Simulation summary

Pd2Ni4ZnCd5 [I4/mmm], at 3 GPa by HSE → N(E) within ~0.4 eV of E_F 0.274 states/eV per atom
Co2Al2PbSi [Imma], constrained to the Co2Al2SiGe lattice by r²SCAN → N(E) within ~0.4 eV of E_F 0.488 states/eV per atom
Zr2Zn [C2/m] by r²SCAN → N(E) within ~0.4 eV of E_F 0.838 states/eV per atom, Γ-point frequency of the computational cell's topmost phonon branch 204.7 1/cm
Ti4TaV3C4 [R3m] by GGA-PBEsol → N(E) within ~0.4 eV of E_F 0.810 states/eV per atom
BaSr2Zn [I4/mmm] by HSE → N(E) within ~0.4 eV of E_F 0.877 states/eV per atom, G_H 10.41 GPa, Hill-averaged Young's modulus 25.19 GPa, Γ-point frequency of the computational cell's topmost phonon branch 104.6 1/cm, mixing enthalpy with respect to P4/mmm Sr3Zn and P4/mmm Ba3Zn -12.33 meV/atom, VRH Poisson's ratio 0.209
SnMo3Se8 [R-3] by v2-sregTM → N(E) within ~0.4 eV of E_F 0.448 states/eV per atom, spin polarization P close to the Fermi level -17.13 %, highest spin moment of any atom 1.592 Bohr magnetons
BaSr2Pd6Sn3 [C2/m] by r²SCAN → N(E) within ~0.4 eV of E_F 0.519 states/eV per atom, G_H 25.80 GPa, Hill-averaged Young's modulus 67.78 GPa, Γ-point frequency of the computational cell's topmost phonon branch 192.0 1/cm, mixing enthalpy with respect to R-3m BaPd2Sn and R-3m SrPd2Sn 3.451 meV/atom, VRH Poisson's ratio 0.314
Mo3WC4 [Cm] by optB86b-vdW → N(E) within ~0.4 eV of E_F 0.470 states/eV per atom